ruthenium dioxide (110)/magnesium fluoride (110) interface | r2SCAN+rVV10 (remark: this method failed a lab check: work of separation) | work of separation: 1.90 J/m²
InGaO3 (11-20)/silver gallium selenide (101) interface | r2SCAN+rVV10 | work of separation: 1.13 J/m² | shortest distance across: 1.78 Å | interface dipole: -0.899 eV
magnesium (0001)/aluminum diboride (0001) interface | r2SCAN+rVV10 | work of separation: 2.71 J/m² | shortest distance across: 2.42 Å | contact potential: -2.19 eV
pentatantalum trisilicide (211)/Ba2OTe (001) interface | r2SCAN+rVV10 (remark: this method failed a lab check: work of separation) | work of separation: 0.881 J/m²
ditungsten carbide (111)/RbO (011) interface | r2SCAN+rVV10 (remark: this method failed a lab check: work of separation) | work of separation: 1.53 J/m²
palladium (110)/zinc germanium arsenide (110) interface | r2SCAN+rVV10 (remark: this method failed a lab check: work of separation) | work of separation: 3.12 J/m²
tantalum pentoxide (111)/rhombohedral alumina (01-12) interface | r2SCAN+rVV10 | work of separation: 1.73 J/m² | shortest distance across: 1.81 Å | interface dipole: 0.497 eV
sodium bromide (100)/potassium nitrate (11-20) interface | r2SCAN+rVV10 | work of separation: 0.294 J/m² | shortest distance across: 2.35 Å | interface dipole: 0.523 eV
lutetium titanate (110)/rubidium hexachloroplatinate (110) interface | r2SCAN+rVV10 | work of separation: 0.561 J/m² | shortest distance across: 2.84 Å | interface dipole: -0.208 eV
indium (001)/V3Sb (100) interface | r2SCAN+rVV10 | work of separation: 2.19 J/m² | shortest distance across: 2.75 Å | contact potential: 0.471 eV
MgAl2Se4 (0001)/calcium fluoride (111) interface | r2SCAN+rVV10 | work of separation: 0.327 J/m² | shortest distance across: 3.35 Å | interface dipole: -0.299 eV
aluminum (111)/SrCaSn (001) interface | r2SCAN+rVV10 (remark: this method failed a lab check: work of separation) | work of separation: 1.14 J/m²
lanthanum hexaboride (111)/tantalum dioxide (100) interface | r2SCAN+rVV10 | work of separation: 1.46 J/m² | shortest distance across: 1.50 Å | contact potential: -0.327 eV
Fm-3m Al(110) on Cmc21 Ag2GeS3(100) | r2SCAN+rVV10 (remark: this method failed a lab check: work of separation) | work of separation: 1.02 J/m²
RbErS2 (0001)/strontium zinc oxide (001) interface | r2SCAN+rVV10 | work of separation: 0.333 J/m² | shortest distance across: 2.90 Å | interface dipole: -1.55 eV
Cmcm AgCuS(100) on Pmn21 AgCd2GaS4(010) | r2SCAN+rVV10 | work of separation: 0.687 J/m² | shortest distance across: 2.23 Å | interface dipole: -0.306 eV
YGa2 (0001)/Cu2SiS3 (010) interface | r2SCAN+rVV10 (remark: this method failed a lab check: work of separation) | work of separation: 2.25 J/m²
diiron boride (001)/Sr4As2O (001) interface | r2SCAN+rVV10 (remark: this method failed a lab check: work of separation) | work of separation: 1.30 J/m²
LuIr2 (110)/tantalum nitride (10-10) (P-6m2) interface | r2SCAN+rVV10 | work of separation: 2.80 J/m² | shortest distance across: 2.00 Å | contact potential: -0.656 eV
InGaO3 (0001)/boron arsenide (111)B interface | r2SCAN+rVV10 | work of separation: 2.54 J/m² | shortest distance across: 1.34 Å | interface dipole: -1.30 eV
lanthanum oxyorthosilicate (−101) (X1 oxyorthosilicate type)–ruthenium (0001) interface | r2SCAN+rVV10 (remark: this method failed a lab check: a work of adhesion's change between two substrates) | work of separation: 1.35 J/m² | work of adhesion (at most twice the metal's surface energy): 1.35 J/m² | contact angle: 126 degrees
I4/mcm Hf2Si(001) on C2 Ni5Ge3(100) | r2SCAN+rVV10 | work of separation: 4.85 J/m² | shortest distance across: 2.48 Å | contact potential: -0.436 eV
RbLuO2 (10-14)/zinc oxide (10-10) interface, fit 4 | r2SCAN+rVV10 | work of separation: 1.14 J/m² | shortest distance across: 1.94 Å | interface dipole: -2.33 eV
InGaO3 (0001)/ε-GaSe (0001) interface | r2SCAN+rVV10 | work of separation: 0.273 J/m² | shortest distance across: 3.13 Å | interface dipole: -0.667 eV
molybdenum diselenide (0001)/palladium thiophosphate (0001) interface | r2SCAN+rVV10 | work of separation: 0.116 J/m² | shortest distance across: 3.54 Å | interface dipole: 0.0551 eV
rhenium (10-10)/Ti6O (10-10) interface | r2SCAN+rVV10 | work of separation: 5.03 J/m² | shortest distance across: 2.42 Å | contact potential: 1.60 eV
CuNbO3 (110)/barium hydride bromide (001) interface | r2SCAN+rVV10 | work of separation: 0.686 J/m² | shortest distance across: 2.62 Å | interface dipole: 0.305 eV
Co2AlSi2 (0001)/monoclinic bismuth vanadate (11-1) interface | r2SCAN+rVV10 (remark: this method failed a lab check: work of separation) | work of separation: 1.06 J/m²
tantalum arsenide (001)/gold (111) interface | r2SCAN+rVV10 | work of separation: 1.71 J/m² | shortest distance across: 2.70 Å | contact potential: -0.860 eV
tin (101)/dirhodium phosphide (111) interface | r2SCAN+rVV10 | work of separation: 2.32 J/m² | shortest distance across: 2.67 Å | contact potential: -0.615 eV
chromium aluminum carbide (10-10)/CdZnTe2 (100) [zincblende (110)] interface | r2SCAN+rVV10 (remark: this method failed a lab check: work of separation) | work of separation: 0.850 J/m²
hexagonal gallium nitride (11-20)/BaCu2O2 (100) interface | r2SCAN+rVV10 | work of separation: 1.77 J/m² | shortest distance across: 1.87 Å | interface dipole: 2.32 eV